Simulation summary

Q: What does r²SCAN give for rhombohedral Ba6Tc2N6O in R-3, no. 148?
A: The C33 is 72.05 GPa, the C44 is 20.39 GPa, the isotropic Poisson ratio (VRH) is 0.284, the polycrystalline longitudinal sound velocity is 3.958 km/s, the polycrystalline transverse sound velocity is 2.173 km/s and the Debye temperature from elastic constants is 257.1 K.

Task: estimate the PBEsol+DMFT result for trigonal NbSn2S2Se4 in P3m1, no. 156 (-1.2% isotropic strain within the (0001) plane).
Answer: calculated energy band gap 0.00 eV